tetragonal NiRuV₂ (space group P4/mmm, No. 123) | DFT-r2SCAN | total magnetic moment per atom: 0.00 μ_B/atom
tetragonal GeHfY (space group I4/mmm, No. 139) | DFT-r2SCAN | total magnetic moment per atom: 0.43 μ_B/atom
orthorhombic LuNpOP (space group Pmc2₁, No. 26) | DFT-r2SCAN | total magnetic moment per atom: 0.00 μ_B/atom
Ca2FeNpO6 (space group P-1) | r²SCAN+U | total magnetic moment per atom: 0.50 μ_B/atom
tetragonal Ba₂CsF₁₁Mn₂ (space group I4/mmm, No. 139) | r²SCAN+U | total magnetic moment per atom: 0.00 μ_B/atom
Y8CoAg2 (space group Cm) | DFT-r2SCAN | total magnetic moment per atom: 0.07 μ_B/atom
triclinic Cr₂Li₆O₇ (space group P1̄, No. 2) | r²SCAN+U | total magnetic moment per atom: 0.00 μ_B/atom
tetragonal AuCeGeH (space group P4/nmm, No. 129) | DFT-r2SCAN | total magnetic moment per atom: 0.00 μ_B/atom